Calculated properties

Formula	Space group	Case	Functional	Result	experimental value
GeMo7	#200	-	OFR2	DOS within ~0.2 eV of E_F 0.791 states/eV per atom	-
AlCuRu2	#123	in the Pt2CuAl lattice	DFT (LDA)	DOS within ~0.2 eV of E_F 1.095 states/eV per atom; average Fermi velocity 3.326 10⁵ m/s	-
CoSiSn	#11	-	r2SCAN-L	DOS within ~0.2 eV of E_F 0.349 states/eV per atom	-
AlAuTa2	#35	-	DFT-HSE06	DOS within ~0.2 eV of E_F 0.347 states/eV per atom; average Fermi velocity 5.183 10⁵ m/s	-
B2 CoAl	Pm-3m	+3% biaxial strain in the (111) plane	DFT (LDA)	DOS within ~0.2 eV of E_F 0.523 states/eV per atom; average Fermi velocity 2.987 10⁵ m/s; ΔE vs. the undeformed cell 27.57 meV atom⁻¹; average of the two in-plane principal stresses (tension taken as positive) 12.63 GPa	-
Ti4CN2	I4/mmm	-	WC	DOS within ~0.2 eV of E_F 0.605 states/eV per atom	-
Ag3Ni	#123	-	DFT-r2SCAN	DOS within ~0.2 eV of E_F 0.571 states/eV per atom; average Fermi velocity 4.897 10⁵ m/s; ħω_p (directional average) 5.896 eV; unscreened plasma energy in the basal plane 5.880 eV; c-axis Drude plasma frequency 5.929 eV; direction-averaged ρλ 9.745 10⁻¹⁶ Ω m²	-
L12 Pt3V	-	under uniaxial strain of -1.5% in the [001] direction	HISS	DOS within ~0.2 eV of E_F 0.341 states/eV per atom; near-E_F spin polarization 50.68 %; largest local magnetic moment (spin contribution) 1.991 Bohr magnetons; ΔE vs. the undeformed cell 3.069 meV atom⁻¹; σ_uniaxial (tensile > 0) -4.015 GPa	unstrained Pt3V (phase not stated): ordered moment = 1 μB (for V, 1.7 K, atomically ordered)